{"compound": "amorphous InGaZnO4 generated with a cooling rate of 270 K/ps", "system": "In atom (bonded to 4 O and 1 H; to 6 O without the defect; 2.36 Å from the defect) at an O vacancy holding one H (charge +1; as H on metal; the missing O was bonded to 2 In, 1 Ga and 1 Zn; nearest metals Ga at 1.8 Å, Zn at 2.2 Å, In at 2.6 Å, In at 2.8 Å and Ga at 3.3 Å)", "method": "LAK on r2SCAN geometries", "remark": "such values missed their lab check, which had only other elements; a learned potential made the glass", "¹¹⁵In C_Q [MHz]": -249}